At the r²SCAN+rVV10 level, perovskite-type LuRh3B (remark: the magnetic order is undecided) shows a magnetic moment per atom of 0.1 μB/atom.
At the r²SCAN+rVV10 level, rocksalt MgS (Fm-3m) shows a hydrogenic donor ionization energy ED of 31.5 meV, an effective donor Bohr radius aD of 16.2 Å and a static permittivity εs in the screened Coulomb potential of a point charge of 14.0.
According to r2SCAN, a (111)-oriented surface of Sc5Ge2 (C2/c) (remark: on (111), next to Sc) has a NH3 dissociation barrier relative to the adsorbed molecule at the r2SCAN level of 0.73 eV, a r2SCAN dissociative adsorption energy of NH3 (adjacent fragments) of -2.57 eV and an ETS(NH3 dissociation, r²SCAN) of -0.439 eV.
According to r2SCAN, Ca2ZnO3 (C2/c) has a formation energy from the elements of -2.6 eV/atom.
At the G0W0@r²SCAN level, orthorhombic Sr2Si (Pnma) shows a computed difference between the direct and fundamental G0W0 band gaps without excitonic effects of 0.00 eV.
According to r²SCAN0, Ag8Bi7IrF32 (C2/m) (spin-restricted) has a computed band gap of 4.2 eV.
According to PBE0, Ba8Sr23MnO32 (Pmmm) has a ρ of 5.28 g/cm³ and a decomposition energy ΔEd (compound minus competing phases) of 63 meV/atom.
At the r²SCAN+rVV10 level, Y4C2Cl5 (C2/m) shows a particle elongation (Gibbs–Wulff construction) of 1.87, a flatness of the equilibrium crystal habit of 1.207, a relative area of the most exposed facet family in the Wulff construction of 39 %, an area-averaged γ of the equilibrium crystal shape (ECS) of 0.49 J/m2, a 5 nm particle formation energy of -1.824 eV/atom and an equilibrium crystal shape (ECS) sphericity Ψ of 0.82.
According to r2SCAN, the (10-12) surface of omega-Zr (P6/mmm) has a surface formation energy of 1.9 J/m2. Measurements on Zr (α (hcp), P63/mmc) find a mean surface energy of 1.9 J/m².
At the r2SCAN level, a (001)-oriented surface of Fe4Co (I4/m) shows a vacuum work function of 3.8 eV.
According to r2SCAN, Cu48GaSn15 (Fmm2) has a formation energy from the elements of 0.0 eV/atom.
At the r2SCAN level, GdMnO4 (I4_1/amd) shows a largest atomic magnetic moment of 6.88 Bohr magnetons, a magnetization of 0.00 T and a ferromagnetic stabilization energy relative to the lowest competing magnetic order of -7 meV per magnetic atom.